HISS predicts that VRu3 (space group No. 221) has a calculated band gap Eg of 0.00 eV.

PBEsol+SOC gives SnPo (space group No. 216) a calculated band gap Eg of 0.00 eV.

r2SCAN gives Zn4OS3 (space group No. 31) a calculated band gap Eg of 2.15 eV.

Measurements on unstrained InPd (B2, Pm-3m) find a band gap of 0 eV (a metal, no gap). rev-vdW-DF2 predicts that InPd (space group No. 194) (in the InCu lattice) has a calculated band gap Eg of 0.00 eV.

HSE06 gives Li3PSSe3 (space group Cm) a calculated band gap Eg of 3.12 eV.

evGW0@r2SCAN gives PdPbF6 (space group No. 148) (+2% biaxial strain parallel to (0001), zero out-of-plane strain) a calculated band gap Eg of 5.04 eV.

Experimentally, VN (NaCl type, Fm-3m) has a band gap of 0 eV (a metal, no gap). AM05 predicts that WC-type VN (space group P-6m2) has a calculated band gap Eg of 0.00 eV.

PBEsol predicts that In3GaSbAs3 (space group P3m1) has a calculated band gap Eg of 0.00 eV.